At the r²SCAN level, Ir$_4$Sc$_3$Y (space group P4/mmm, No. 123) shows an Ir-site V$_{zz}$ of 7.99 ×10²¹ V/m², an EFG asymmetry (Ir) of 0.60, an abs(C$_Q$) for Ir of 158 MHz and a highest Ir NQR frequency of 83.3 MHz.
At the r²SCAN level, Al$_6$IrFe$_5$ (space group Cmmm, No. 65) shows an Ir-site V$_{zz}$ of 22.9 ×10²¹ V/m², an EFG asymmetry (Ir) of 0.35, an abs(C$_Q$) for Ir of 452 MHz and a highest Ir NQR frequency of 231 MHz.
According to r²SCAN+U, CrCuF$_6$ (space group R$\bar{3}$, No. 148) (for T = 600 K) has a median mean free path Λ of thermal energy carriers of 12 nm, a median phonon group velocity (heat-carrying modes) of 3.6 km s⁻¹ and a median phonon lifetime (heat-carrying modes) of 3.1 ps.
According to r²SCAN with HSE06 band edges, a substitutional Co impurity at the C site in Si$_2$CN$_4$ (space group Aea2, No. 41) has a (0/-1) CTL above the VBM of 3.11 eV, a (0/-1) CTL below the CBM of 2.66 eV, a (-1/-2) CTL above the VBM of 3.77 eV, a (-1/-2) CTL below the CBM of 2.00 eV, a (-2/-3) CTL above the VBM of 4.90 eV and a (-2/-3) CTL below the CBM of 0.87 eV.
According to r²SCAN, the Cu 2p XPS peak of güggenite (MgCu$_2$O$_3$) (reference: copper, in space group 225) (remark: Divalent Cu's line probably comes out about 2 eV too low, so even the shift's sign may be wrong) has a binding energy E$_B$ (E$_{VBM}$ = 0) of 931.20 eV, a core-level binding energy shift of -1.50 eV and a screening contribution to the core-level shift of -0.90 eV.
At the r²SCAN with HSE06 band edges level, a Ge-on-B antisite in stillwellite-type LaGeBO$_5$ (space group P3$_1$, No. 144) (optimal growth conditions for forming the defect) (remark: further charges may be stable) shows a ΔH$_f$ (E$_F$ = E$_{VBM}$ + E$_g$/2) of 0.77 eV.
According to r²SCAN with spin–orbit coupling, conduction-band electrons in VTaO$_5$ (space group P2$_1$/c, No. 14) has a 300 K Seebeck coefficient when doped to 1e+21 carriers per cubic centimeter of -16 μV K⁻¹.
At the r²SCAN level, huntite CaMg$_3$C$_4$O$_{12}$ (for T = 600 K) shows a κ$_L$,a of 2.5 W/(m·K), a lattice thermal conductivity along the b axis of 2.5 W/(m·K) and a LTC along the c-axis of 2.7 W/(m·K).
According to r²SCAN+rVV10, In1 Mn1 S5 Sn2 (space group P21) has an electron effective mass m$_e$* at 2° from a of 1.6 mₑ, a m$_e$*[010] of 4.6 mₑ and an electron effective mass in a direction tilted 2 degrees from the perpendicular to the ab plane of 5.0 mₑ.
According to HSE06 with spin–orbit coupling, p-type transport in Sr$_3$BaSi$_2$ (space group Pmc2$_1$, No. 26) has a maximum PF/τ at 600 K of 13 ×10¹⁰ W/(m K² s) and a maximum PF/τ at 900 K of 21 ×10¹⁰ W/(m K² s).
At the r²SCAN level, Sn$_2$IrBa (space group Cmcm, No. 63) shows an Ir-site V$_{zz}$ of -10.1 ×10²¹ V/m² and an EFG asymmetry (Ir) of 0.96.
According to HSE06 with spin–orbit coupling, conduction-band electrons in Al$_5$C$_3$N (space group P6$_3$/mmc, No. 194) has a 900 K Seebeck coefficient when doped to 1e+18 carriers per cubic centimeter of -621 μV K⁻¹, a 900 K Seebeck coefficient when doped to 1e+19 carriers per cubic centimeter of -423 μV K⁻¹ and a 900 K Seebeck coefficient when doped to 1e+20 carriers per cubic centimeter of -232 μV K⁻¹.
At the r²SCAN level, Ni5PtSn2 (space group I4/mmm) shows a Pt-site V$_{zz}$ of -21.4 ×10²¹ V/m², an EFG asymmetry (Pt) of 0.00 and an EFG asymmetry (Sn) of 0.05.
According to r²SCAN, Mg5Au2Sn2 (space group Cmce) has an Au-site V$_{zz}$ of -16.3 ×10²¹ V/m², an EFG asymmetry (Au) of 0.35, an abs(C$_Q$) for Au of 215 MHz and a highest Au NQR frequency of 110 MHz.
According to r²SCAN+rVV10 shifted to the HSE06 gap, C14H17ClN2O3 (space group P-1) has an Abbe number V$_d$ of 6.2.
At the r²SCAN+rVV10 level, the 197Au Mössbauer spectrum of AuAsO4 (space group Cc) shows a quadrupole splitting (QS) at the Au site of 1.61 mm/s, an Au-site V$_{zz}$ of 13.2 ×10²¹ V/m² and an EFG asymmetry (Au) of 0.99.
According to r²SCAN shifted to the HSE06 gap, Cu$_2$CaO$_3$ (space group Cmmm, No. 65) has an Abbe number V$_d$ of 8.6.
According to r²SCAN+rVV10 with HSE06 band edges, a film of AlGaAs$_2$(001) [zincblende (100)] on PtP$_2$(100) (remark: this method missed its lab check) has an E$_v$(film) - E$_v$(substrate) of -0.54 eV.
According to r²SCAN with HSE06 band edges, a substitutional vanadium impurity at the Ge site in Ca$_2$Ge$_7$O$_{16}$ (space group P$\bar{4}$b2, No. 117) (4g site at (0.37, 0.87, 0), under growth conditions most favorable to the defect) has a ΔH$_f$ (E$_F$ = E$_{VBM}$ + E$_g$/2) of 0.41 eV.
At the r²SCAN level, In$_7$Au$_3$La (space group R$\bar{3}$c, No. 167) shows an Au-site V$_{zz}$ of -9.04 ×10²¹ V/m² and an EFG asymmetry (Au) of 0.44.
According to r²SCAN, Sn$_2$Be$_2$As$_3$P (space group C2, No. 5) has a root-mean-square displacement of arsenic atoms along a at 298 K of 0.083 Å, a b-axis RMS displacement of As at 298 K of 0.082 Å, a u$_{rms}$ of As along c at 298 K of 0.082 Å, a root-mean-square displacement of phosphorus atoms along a at 298 K of 0.080 Å, a b-axis RMS displacement of P at 298 K of 0.082 Å and a u$_{rms}$ of P along c at 298 K of 0.083 Å.
At the r²SCAN level, BaZn(CN2)2 (space group Pbca) (at 300 K) shows a κ$_L$ ∥ a (within one 100 nm grain) of 1.2 W/(m·K), a b-axis κ$_{ph}$ within one 100 nm crystallite of 1.4 W/(m·K) and a κ$_L$ along c in a single 100 nm grain of 1.4 W/(m·K).
According to r²SCAN, V3Fe (space group Pm-3n) (remark: With all its spins parallel, the crystal lies 24 meV per spin above this order in r2SCAN, which is far more than in the model. So its spins don't follow the model, and none of these values can be relied on) has a mean spins by Hirshfeld partitioning (Fe) of 1.56 μB.
According to r²SCAN+rVV10, Er(OH)2Cl (space group P21/m) (at 300 K) has a percent 4-phonon contribution to τ⁻¹ of heat-carrying phonons of 8 and a percent of lattice heat conduction due to interband phonon tunneling of 4.
At the r²SCAN with spin–orbit coupling level, Co2Pt3Zn (space group P4/mmm) shows an orbital magnetic moment of cobalt with spins along the a axis of 0.073 Bohr magnetons.
At the r²SCAN+U level, gillespite II (FeBaSi$_4$O$_{10}$) (for T = 300 K) shows a percent 4-phonon contribution to τ⁻¹ of heat-carrying phonons of 10 and a percent of lattice heat conduction due to interband phonon tunneling of 39.
At the r²SCAN+rVV10 level, UCs$_2$O$_2$Br$_4$ (space group P2$_1$/c, No. 14) (for T = 300 K) shows a κ$_L$ ∥ a (within one 100 nm grain) of 0.24 W/(m·K).
At the r²SCAN with spin–orbit coupling level, PtIr$_2$Ni (space group Pmm2, No. 25) shows a μ$_{orb}$ of Ni (spins ∥ c) of 0.011 Bohr magnetons, a μ$_{orb}$ of Pt (spins ∥ c) of 0.023 Bohr magnetons, an orbital magnetic moment of nickel with spins along the a axis of -0.006 Bohr magnetons and an orbital magnetic moment of platinum with spins along the a axis of 0.022 Bohr magnetons.
At the r²SCAN level, Au-197 Moessbauer spectrometry of ZnAuCu$_2$ (space group P4/mmm, No. 123) shows a quadrupole splitting (QS) at the Au site of -0.72 mm/s, an Au-site V$_{zz}$ of -6.76 ×10²¹ V/m² and an EFG asymmetry (Au) of 0.00.
According to r²SCAN with HSE06 band edges, the Ga self-interstitial in AlGa$_2$N$_3$ (space group Imm2, No. 44) has a no. of unpaired electrons for defect charge +2 of 1.
According to r²SCAN, Y$_2$C$_3$N$_6$ (space group R$\bar{3}$c, No. 167) (for T = 300 K) has a 90% quantile of the κ$_L$-weighted phonon frequency distribution for a 100 nm grain size of 207 cm-1.
According to r²SCAN, the 197Au Mössbauer spectrum of Y5Pt2Au (space group I4/mcm) has a quadrupole splitting (QS) at the Au site of 0.72 mm/s, an Au-site V$_{zz}$ of 6.77 ×10²¹ V/m² and an EFG asymmetry (Au) of 0.00.